Calculated properties

Calculations on Se substituting for P in Ca2Ni4PAs3 in P-4m2 (1 in 4) with DFT (LDA) (remark: doubtful: it includes the strain energy of another functional's geometry) yield an energy of substitution of 0.4 eV.
Calculations on a gallium-on-tin substitution (Ga_Sn) in D019 Ti3Sn (1 in 6) with DFT (r2SCAN) yield a unit cell dimension a of 5.860 Å, a lattice constant c of 4.731 Å, a mean distance between the dopant and its 12 nearest neighbours of 2.870 Å and a lattice volume change on a per-atom basis of -1.512 %.